Computed values

gas-phase fragmentation reaction [Lu(OH)<sub>2</sub>]⁺ → [OH]⁺ + Lu(OH) by ωB97M-V//ωB97X-D3(BJ) (remark: not checked against measurements) -> dissociation energy at 0 K 11.31 eV
gas-phase dissociation SnMe(OMe)3⁻ → SnMe(OMe)2⁻ + OCH3 by ωB97M-V//ωB97X-D3(BJ) (remark: not checked against measurements) -> dissociation energy at 0 K 1.39 eV
gas-phase dissociation CoCl2(OH)⁺ (rearranged) → CoCl2⁺ + OH by ωB97M-V//ωB97X-D3(BJ) (remark: not checked against measurements; unsure, as CCSD(T) disagrees) -> dissociation energy at 0 K 2.19 eV
the gas-phase dissociation MoCl5(NHtBu)⁺ (rearranged) → MoCl5 + NHtBu⁺ (rearranged) by ωB97M-V//ωB97X-D3(BJ) (remark: not checked against measurements; the ion is at best metastable) -> dissociation energy at 0 K -1.77 eV
gas-phase dissociation GeMe3(SiCl3)⁺ → GeMe2(SiCl3) + CH3⁺ by ωB97M-V//ωB97X-D3(BJ) (remark: not checked against measurements) -> dissociation energy at 0 K 4.28 eV
the gas-phase dissociation IrH(CO)2⁺ → Ir(CO)2 + H⁺ by ωB97M-V//ωB97X-D3(BJ) (remark: not checked against measurements; includes a large, rough spin-orbit shift) -> dissociation energy at 0 K 8.20 eV
gas-phase dissociation MoO2(acac)2⁺ → MoO2(acac)⁺ + acac, acac: acetylacetonato by ωB97M-V//ωB97X-D3(BJ) (remark: not checked against measurements) -> dissociation energy at 0 K 2.21 eV
the gas-phase dissociation WCl3(NH2)⁻ → WCl2(NH2)⁻ + Cl by ωB97M-V//ωB97X-D3(BJ) (remark: not checked against measurements; a ground state's spin is unsure) -> dissociation energy at 0 K 4.75 eV
gas-phase dissociation tBuF⁺ → CH3CFCH3⁺ + CH3, parent molecule: tert-butyl fluoride by ωB97M-V//ωB97X-D3(BJ) (remark: not checked against measurements) -> dissociation energy at 0 K 0.42 eV
gas-phase unimolecular decomposition of the BiOF cation to BiO + F⁺ by ωB97M-V//ωB97X-D3(BJ) (remark: not checked against measurements) -> dissociation energy at 0 K 11.50 eV
gas-phase fragmentation reaction [CoCl(CO)<sub>2</sub>]⁺ → [CO]⁺ + CoCl(CO) by ωB97M-V//ωB97X-D3(BJ) (remark: not checked against measurements) -> dissociation energy at 0 K 6.59 eV
gas-phase reaction MoOI<sub>2</sub>⁻ → MoI<sub>2</sub>⁻ + O by ωB97M-V//ωB97X-D3(BJ) (remark: not checked against measurements) -> dissociation energy at 0 K 6.02 eV
the gas-phase dissociation PtOCl⁻ → PtO⁻ + Cl by ωB97M-V//ωB97X-D3(BJ) (remark: not checked against measurements) -> dissociation energy at 0 K 4.80 eV
gas-phase unimolecular decomposition of the CoBr(CO) cation to Co(CO) + Br⁺ by ωB97M-V//ωB97X-D3(BJ) (remark: not checked against measurements; spin-contaminated) -> dissociation energy at 0 K 7.12 eV
removal of one neutral chlorine atom from CoCl<sub>2</sub>(PH<sub>3</sub>)⁺ in vacuum to leave CoCl(PH<sub>3</sub>)⁺ by ωB97M-V//ωB97X-D3(BJ) (remark: not checked against measurements; a ground state's spin is unsure) -> dissociation energy at 0 K 1.77 eV
the gas-phase dissociation Ru(MeCp)(dmpd)⁺ → Ru(dmpd) + MeCp⁺, dmpd: 2,4-dimethylpentadienyl by ωB97M-V//ωB97X-D3(BJ) (remark: not checked against measurements; a ground state's spin is unsure) -> dissociation energy at 0 K 6.80 eV
gas-phase dissociation IrCp(NMe3)⁻ (rearranged) → Ir(NMe3)⁻ (as loosely held pieces) + Cp by ωB97M-V//ωB97X-D3(BJ) (remark: not checked against measurements) -> dissociation energy at 0 K 3.12 eV
SeCl⁺ + SiH<sub>3</sub> dissociation channel of isolated Se(SiH<sub>3</sub>)Cl⁺ by ωB97M-V//ωB97X-D3(BJ) (remark: not checked against measurements) -> dissociation energy at 0 K 3.41 eV
gas-phase dissociation Zn(allyl)2⁺ → Zn(allyl) + allyl⁺ by ωB97M-V//ωB97X-D3(BJ) (remark: not checked against measurements) -> dissociation energy at 0 K 2.70 eV
gas-phase dissociation MoOCl(NEt2)⁺ → MoOCl⁺ + NEt2 by ωB97M-V//ωB97X-D3(BJ) (remark: not checked against measurements) -> dissociation energy at 0 K 4.24 eV
RuCl⁺ + OH dissociation channel of isolated RuCl(OH)⁺ by ωB97M-V//ωB97X-D3(BJ) (remark: not checked against measurements) -> dissociation energy at 0 K 2.75 eV
gas-phase dissociation AlF3(thf)⁺ (in loosely held pieces) → AlF3 + THF⁺, thf: tetrahydrofuran by ωB97M-V//ωB97X-D3(BJ) (remark: not checked against measurements) -> dissociation energy at 0 K 0.30 eV
gas-phase dissociation AlMe2(CH2Ph)⁻ → AlMe(CH2Ph) + CH3⁻ by ωB97M-V//ωB97X-D3(BJ) (remark: not checked against measurements) -> dissociation energy at 0 K 3.67 eV
gas-phase unimolecular decomposition of the SOF<sub>4</sub> cation to SOF<sub>3</sub> + F⁺ by ωB97M-V//ωB97X-D3(BJ) (remark: not checked against measurements) -> dissociation energy at 0 K 8.95 eV
the gas-phase dissociation Nb(OEt)2⁺ → Nb(OEt)⁺ + OEt by ωB97M-V//ωB97X-D3(BJ) (remark: not checked against measurements; a structure keeps a stray imaginary mode) -> dissociation energy at 0 K 4.60 eV
gas-phase reaction POF<sub>2</sub>⁻ → POF⁻ + F by ωB97M-V//ωB97X-D3(BJ) (remark: not checked against measurements) -> dissociation energy at 0 K 5.78 eV
the gas-phase dissociation Nb(O)Me⁺ → NbMe + O⁺ by ωB97M-V//ωB97X-D3(BJ) (remark: not checked against measurements) -> dissociation energy at 0 K 14.03 eV
gas-phase unimolecular decomposition of the YCl<sub>3</sub>(PH<sub>3</sub>) cation to YCl<sub>2</sub>(PH<sub>3</sub>) + Cl⁺ by ωB97M-V//ωB97X-D3(BJ) (remark: not checked against measurements) -> dissociation energy at 0 K 8.99 eV
gas-phase dissociation SnMe2(OH)2⁺ → SnMe(OH)2⁺ + CH3 by ωB97M-V//ωB97X-D3(BJ) (remark: not checked against measurements) -> dissociation energy at 0 K 0.56 eV
gas-phase dissociation CF3CH2CF3⁻ (rearranged) → CF3CHCF3⁻ + H, parent molecule: 1,1,1,3,3,3-hexafluoropropane by ωB97M-V//ωB97X-D3(BJ) (remark: not checked against measurements; the ion is at best metastable) -> dissociation energy at 0 K 1.28 eV
gas-phase dissociation ZrCp(OH)⁻ → ZrCp⁻ + OH by ωB97M-V//ωB97X-D3(BJ) (remark: not checked against measurements; a ground state's spin is unsure; spin-contaminated) -> dissociation energy at 0 K 5.23 eV
gas-phase dissociation InH2(SiMe3)⁺ (in loosely held pieces) → InH(SiMe3)⁺ + H by ωB97M-V//ωB97X-D3(BJ) (remark: not checked against measurements) -> dissociation energy at 0 K 1.96 eV